Compound, System, Theory, Remark, Transition-state energy ETS referenced to the isolated neutral passivated dangling bond and H₂(g) [eV]
Si3≡Si• dangling bond near the HfO₂/Si(001) interface, "0.6 Å into the Si from interface 1, the upper (001) face of Si against HfO2, total charge 0, reaction: Si-H + H′2 → Si-H′ + HH′", r²SCAN+rVV10, "one path at one site in one model; an end point may not be fully relaxed; more than one step, with one saddle converged; the same calculation in HSE06 missed its lab check", 2.36